r2SCAN ΔSCF on r2SCAN+rVV10 geometries run on (101)-oriented α-cristobalite SiO2 with a single-silanol surface concentration of 4.9 × 10¹⁴ cm⁻², C atom (in C2H6Al; bonded to 3 H and Al; one of 2 alike) of the adsorbed product of the step O-SiMe3* + AlMe3 → O-AlMe2* + SiMe4 (earlier: SiMe3(NMe2) binds at O-H and loses NMe2 as HNMe2), at a coverage of 0.61/nm² (remark: not checked against measurements; the product may have lower forms) finished: core-level C 1s binding-energy shift (relative to C bonded to 3 H and Al in gaseous AlMe3) = -0.38 eV, initial-state part of the C 1s shift (relative to C bonded to 3 H and Al in gaseous AlMe3) = 0.23 eV, final-state (screening) part of the C 1s shift (relative to C bonded to 3 H and Al in gaseous AlMe3) = -0.61 eV